{"formula": "addition of one electron and one H⁺ to [Ru(OH)2(H2O)4]⁺ to give [Ru(OH)(H2O)5]⁺ in aqueous solution", "xc": "r2SCAN-D4/SMD//B3LYP-D4 with 12 explicit outer waters", "remark": "the method's mean absolute error on like measurements is 0.30 V", "standard reduction potential E° versus the standard hydrogen electrode [V]": -0.59}
{"formula": "the aqueous half-reaction [IrCl6]²⁻ + e⁻ ⇌ [IrCl6]³⁻", "xc": "LC-ωPBE-D3(BJ)/SMD//B3LYP-D4 with no outer waters and a literature proton hydration energy", "remark": "the same calculation in ωB97M-V/SMD missed its lab check; the method's mean absolute error on like measurements is 0.44 V", "standard reduction potential E° versus the standard hydrogen electrode [V]": 0.55}
{"formula": "aqueous half-reaction [Cu(CH4N2O)(H2O)5]²⁺ + e⁻ ⇌ [Cu(CH4N2O)(H2O)2]⁺ + 3 H2O", "case": "ligand, in any protonation state: urea", "xc": "ωB97M-V/SMD//B3LYP-D4 with no outer waters and a literature proton hydration energy", "remark": "this method missed its lab check; the method's mean absolute error on like measurements is 0.49 V", "standard reduction potential E° versus the standard hydrogen electrode [V]": 0.68}
{"formula": "aqueous half-reaction [Sn(C6H4O2)(OH)2(H2O)2] + 2 H⁺ + 2 e⁻ ⇌ [Sn(C6H4O2)(H2O)2] + 2 H2O", "case": "ligand, in any protonation state: catecholate", "xc": "r2SCAN-D4/SMD//B3LYP-D4 with no outer waters", "remark": "the same calculation in ωB97M-V/SMD missed its lab check; the method's mean absolute error on like measurements is 0.26 V", "standard reduction potential E° versus the standard hydrogen electrode [V]": 0.22}
{"formula": "aqueous half-reaction [Co(H2O)6]³⁺ + e⁻ ⇌ [Co(H2O)6]²⁺", "xc": "PBE0-D3(BJ)/SMD//B3LYP-D4 with 12 explicit outer waters", "remark": "the method's mean absolute error on like measurements is 0.19 V", "standard reduction potential E° versus the standard hydrogen electrode [V]": 2.07}
{"formula": "aqueous half-reaction [Ce(SO4)2(H2O)5] + H2O + e⁻ ⇌ [Ce(SO4)2(H2O)6]⁻", "case": "ligand, in any protonation state: sulfate", "xc": "ωB97M-V/C-PCM//B3LYP-D4 with no outer waters and a literature proton hydration energy", "remark": "the same calculation in ωB97M-V/SMD missed its lab check", "standard reduction potential E° versus the standard hydrogen electrode [V]": 1.94}
{"formula": "the aqueous half-reaction [MoOCl2(OH)2(H2O)]⁻ + H⁺ + e⁻ ⇌ [MoCl2(OH)3(H2O)]⁻", "xc": "ωB97M-V/C-PCM//B3LYP-D4 with no outer waters", "remark": "the same calculation in ωB97M-V/SMD missed its lab check", "standard reduction potential E° versus the standard hydrogen electrode [V]": -0.04}
{"formula": "aqueous half-reaction [Ru(C3H4N2)(H2O)5]³⁺ + e⁻ ⇌ [Ru(C3H4N2)(H2O)5]²⁺", "case": "ligand, in any protonation state: imidazole", "xc": "PBE0-D3(BJ)/SMD//B3LYP-D4 with 12 explicit outer waters", "remark": "the method's mean absolute error on like measurements is 0.19 V", "standard reduction potential E° versus the standard hydrogen electrode [V]": 0.31}
{"formula": "aqueous half-reaction [VO2Cl2]⁻ + H2O + e⁻ ⇌ [VOCl2(OH)2]²⁻", "xc": "ωB97M-V/SMD//B3LYP-D4 with no outer waters and a literature proton hydration energy", "remark": "this method missed its lab check; the method's mean absolute error on like measurements is 0.49 V", "standard reduction potential E° versus the standard hydrogen electrode [V]": 0.36}
{"formula": "aqueous half-reaction [Cu(C3H4N2)(H2O)4]²⁺ + e⁻ ⇌ [Cu(C3H4N2)(H2O)2]⁺ + 2 H2O", "case": "ligand, in any protonation state: imidazole", "xc": "ωB97M-V/SMD//B3LYP-D4 with 12 explicit outer waters", "remark": "the method's mean absolute error on like measurements is 0.19 V; a structure keeps a stray imaginary mode", "standard reduction potential E° versus the standard hydrogen electrode [V]": 0.21}
{"formula": "aqueous half-reaction [VO2(OH)2]⁻ + H2O + H⁺ + e⁻ ⇌ [VO(OH)3(H2O)]⁻", "xc": "r2SCAN-D4/SMD//B3LYP-D4 with no outer waters", "remark": "the same calculation in ωB97M-V/SMD missed its lab check; the method's mean absolute error on like measurements is 0.26 V", "standard reduction potential E° versus the standard hydrogen electrode [V]": -0.36}
{"formula": "aqueous half-reaction [Cu(C3H10N2)(H2O)3]²⁺ + e⁻ ⇌ [Cu(C3H10N2)(H2O)]⁺ + 2 H2O", "case": "ligand, in any protonation state: 1,3-diaminopropane", "xc": "r2SCAN-D4/SMD//B3LYP-D4 with no outer waters and a literature proton hydration energy", "remark": "the same calculation in ωB97M-V/SMD missed its lab check; the method's mean absolute error on like measurements is 0.26 V; a structure keeps a stray imaginary mode", "standard reduction potential E° versus the standard hydrogen electrode [V]": -0.10}
{"formula": "aqueous half-reaction [Cu(C4H4O6)(H2O)3] + e⁻ ⇌ [Cu(C4H4O6)(H2O)2]⁻ + H2O", "case": "ligand, in any protonation state: L-tartrate", "xc": "PBE0-D3(BJ)/SMD//B3LYP-D4 with 12 explicit outer waters", "remark": "the method's mean absolute error on like measurements is 0.19 V", "standard reduction potential E° versus the standard hydrogen electrode [V]": -0.06}
{"formula": "the aqueous half-reaction [Cu(CHN4)(H2O)4]⁺ + e⁻ ⇌ [Cu(CHN4)(H2O)2] + 2 H2O", "case": "ligand, in any protonation state: tetrazolate", "xc": "PBE0-D3(BJ)/SMD//B3LYP-D4 with 12 explicit outer waters", "remark": "the method's mean absolute error on like measurements is 0.19 V", "standard reduction potential E° versus the standard hydrogen electrode [V]": 0.31}
{"formula": "aqueous half-reaction [MoF5(OH)]⁻ + H⁺ + e⁻ ⇌ [MoF5(H2O)]⁻", "xc": "ωB97M-V/C-PCM//B3LYP-D4 with no outer waters", "remark": "the same calculation in ωB97M-V/SMD missed its lab check", "standard reduction potential E° versus the standard hydrogen electrode [V]": 0.56}
{"formula": "aqueous half-reaction [Cu(C2H2O2S)(H2O)3] + e⁻ ⇌ [Cu(C2H2O2S)(H2O)2]⁻ + H2O", "case": "ligand, in any protonation state: thioglycolate", "xc": "LC-ωPBE-D3(BJ)/SMD//B3LYP-D4 with no outer waters and a literature proton hydration energy", "remark": "the same calculation in ωB97M-V/SMD missed its lab check; the method's mean absolute error on like measurements is 0.44 V", "standard reduction potential E° versus the standard hydrogen electrode [V]": 0.04}
{"formula": "the aqueous half-reaction [Ru(OH)3(H2O)3] + H⁺ + e⁻ ⇌ [Ru(OH)2(H2O)4]", "xc": "LC-ωPBE-D3(BJ)/SMD//B3LYP-D4 with no outer waters", "remark": "the same calculation in ωB97M-V/SMD missed its lab check; the method's mean absolute error on like measurements is 0.44 V", "standard reduction potential E° versus the standard hydrogen electrode [V]": -0.45}
{"formula": "aqueous half-reaction [CrO3F]⁻ + 2 H2O + 3 H⁺ + 3 e⁻ ⇌ [CrF(OH)3(H2O)2]⁻", "xc": "PBE0-D3(BJ)/SMD//B3LYP-D4 with 12 explicit outer waters", "remark": "the method's mean absolute error on like measurements is 0.19 V", "standard reduction potential E° versus the standard hydrogen electrode [V]": 1.32}
{"formula": "aqueous half-reaction [Cu(CH3O3S)(H2O)5]⁺ + e⁻ ⇌ [Cu(CH3O3S)(H2O)3] + 2 H2O", "case": "ligand, in any protonation state: methanesulfonate", "xc": "ωB97M-V/SMD//B3LYP-D4 with no outer waters and a literature proton hydration energy", "remark": "this method missed its lab check; the method's mean absolute error on like measurements is 0.49 V", "standard reduction potential E° versus the standard hydrogen electrode [V]": 0.59}
{"formula": "aqueous half-reaction [Pd(OH)4(H2O)2] + 2 e⁻ ⇌ [Pd(OH)4]²⁻ + 2 H2O", "xc": "r2SCAN-D4/SMD//B3LYP-D4 with 12 explicit outer waters", "remark": "the method's mean absolute error on like measurements is 0.30 V", "standard reduction potential E° versus the standard hydrogen electrode [V]": 0.61}
{"formula": "aqueous half-reaction [TiO(H2O)5]²⁺ + e⁻ ⇌ [Ti(OH)2(H2O)4]⁺", "xc": "r2SCAN-D4/SMD//B3LYP-D4 with 12 explicit outer waters", "remark": "the method's mean absolute error on like measurements is 0.30 V", "standard reduction potential E° versus the standard hydrogen electrode [V]": -0.42}
{"formula": "the aqueous half-reaction [Ce(H2O)9]⁴⁺ + e⁻ ⇌ [Ce(H2O)8]³⁺ + H2O", "xc": "r2SCAN-D4/SMD//B3LYP-D4 with 12 explicit outer waters", "remark": "the method's mean absolute error on like measurements is 0.30 V; Ce's f orbital was held fixed, which can move it by several kJ/mol", "standard reduction potential E° versus the standard hydrogen electrode [V]": 1.16}
{"formula": "aqueous half-reaction [Co(OH)4(H2O)2]⁻ + H⁺ + e⁻ ⇌ [Co(OH)3(H2O)]⁻ + 2 H2O", "xc": "r2SCAN-D4/SMD//B3LYP-D4 with no outer waters", "remark": "the same calculation in ωB97M-V/SMD missed its lab check; the method's mean absolute error on like measurements is 0.26 V", "standard reduction potential E° versus the standard hydrogen electrode [V]": 0.97}
{"formula": "aqueous half-reaction [MnF4(H2O)2]⁻ + e⁻ ⇌ [MnF4(H2O)2]²⁻", "xc": "r2SCAN-D4/SMD//B3LYP-D4 with 12 explicit outer waters", "remark": "the method's mean absolute error on like measurements is 0.30 V", "standard reduction potential E° versus the standard hydrogen electrode [V]": -0.04}